Computed values

Compound  Symmetry  System  Functional  Remark  Result
hydroxylated α-quartz SiO2(10-10) with 7.6 vicinal silanol groups per nm²  -  surface O atom (bonded to H and Si, and to B of the adsorbate; donating an H bond to O; 0.1 Å below the adsorbate-free surface's top heavy atom) beside intact adsorbed BCl3, surface concentration Γ = 0.76 nm⁻²  r2SCAN on r2SCAN+rVV10 geometries  -  Bader charge of O (ground state) -1.57 e; Bader charge of O (with the core hole, counting its charge) -0.93 e
rhombohedral LaAlO3  R-3c  Mg on Al's site next to interstitial H, charge 0  r2SCAN meta-GGA  -  Bader charge of O (one atom 1.3 Å from the defect's centre) -1.46 e; Bader charge of O (one atom 1.6 Å from the defect's centre) -1.50 e; Bader charge of O (one atom 2.1 Å from the defect's centre) -1.52 e; Bader charge of O (one atom 2.2 Å from the defect's centre) -1.52 e; Bader charge of O (one atom 2.5 Å from the defect's centre) -1.52 e; Bader charge of O (one atom 2.7 Å from the defect's centre) -1.52 e
hydroxylated monoclinic HfO2(-111) slab carrying 2.3 terminal OH groups, 2.3 bridging OH groups and 2.3 H2O molecules per square nanometer of surface  -  O atom (bonded to C, and to Hf of the surface; accepting an H bond from O) of intact adsorbed acetylacetone (enol), surface concentration Γ = 0.76 nm⁻²  r2SCAN on r2SCAN+rVV10 geometries  at best metastable, as a reacted form is lower  Bader charge of O (ground state) -1.25 e; Bader charge of O (with the core hole, counting its charge) -0.76 e; adsorbate's gain of Bader electrons with the core hole (which overstates the charge transfer) 0.14
monoclinic ZrO2  P2_1/c, #14  Hf_Zr-Cl_O complex, q = +1, 3-fold coordinated O site, host O–Zr bond lengths 2.05–2.16 Å  r2SCAN meta-GGA  -  Bader charge of O (one atom 3.2 Å from the defect's centre) -1.33 e; Bader charge of O (mean over 2 atoms 3.4 Å from the defect's centre) -1.35 e; Bader charge of O (one atom 3.5 Å from the defect's centre) -1.35 e; Bader charge of Zr (one atom 3.5 Å from the defect's centre) 2.59 e; Bader charge of O (mean over 2 atoms 3.8 Å from the defect's centre) -1.30 e; Bader charge of Zr (one atom 4.4 Å from the defect's centre) 2.66 e